formula; symmetry; case; theory; remark; result
trigonal Au2Ni2Pd2InGe; P3m1; SL with (m, n) = (2, 2); PET-OMat-S (machine-learned potential); -; V/N 16.1 Å^3/atom
monoclinic HfZrTaNbS8; Pm; SL with (m, n) = (2, 2); PBE+D3(BJ); -; formation enthalpy -1.38 eV/atom
gallium(II) sulfide; -; two-dimensional (2D) nanosheet, bilayer, 180° twist, S above a hollow site; PBE+D4; -; IP 5.95 eV
orthorhombic MnPtSe2; Pmma; -; r2SCAN; -; net magnetic moment μ 0.92 μB per atom
tetragonal MgCdZn2O4; P4/mmm; SL with (m, n) = (1, 1); PW91; -; V/N 11.0 Å^3/atom
trigonal TaWCN; P3m1; SL with (m, n) = (1, 1); LDA; -; "density of states within about 0.4 eV of the Fermi energy 0.279 states/eV per atom; largest normal-mode wavenumber at the simulation cell's Brillouin-zone center 760.7 cm^-1"
orthorhombic Al3PSb2; Imm2; -; PBEsol; doubtful; direction-averaged hole mass mh (harmonic mean) 0.218 m_e
hexagonal Hf2SO; P-6m2; -; PBEsol; -; formation enthalpy -1.91 eV/atom
Al2Ga2P3As; Pm; 2 + 2 superlattice; PBE; -; direction-averaged hole mass mh (harmonic mean) 0.236 m_e
Ga2SeS; -; two-dimensional (2D) nanosheet, 2L, parallel, top-layer S over bottom-layer Ga; PBEsol+D3; doubtful; CBM depth below vacuum 3.62 eV
orthorhombic K2La2BiSb; Pmm2; SL with (m, n) = (2, 2); PBE; -; formation enthalpy -0.46 eV/atom
RuRhCoNi; Pm; 1 + 1 superlattice; SCAN; doubtful: it includes the strain energy of another functional's geometry; formation enthalpy 0.10 eV/atom
hexagonal Ni2SnBi; P-6m2; SL with (m, n) = (1, 1); MACE-MPA-0 (machine-learned potential); -; V/N 18.8 Å^3/atom
trigonal Pd2Cu2InSnBi2; P3m1; SL with (m, n) = (2, 2); r2SCAN; -; calculated electronic band gap 0.00 eV
zirconium(IV) sulfide; -; two-dimensional (2D) nanosheet, 180°-twisted bilayer with S directly above non-interfacial S; optB88-vdW; -; interlayer binding energy Eb of the two sheets 0.360 J/m²
orthorhombic Ca2SrMgSi2; Pmc21; SL with (m, n) = (1, 1); PBE; -; "ρ_calc 2.540 g/cc; mean nearest-neighbour distance 2.954 Å; lattice constant a 4.717 Å; b 9.079 Å; c 7.579 Å; avg. distance from Mg to its 4 NNs 2.866 Å"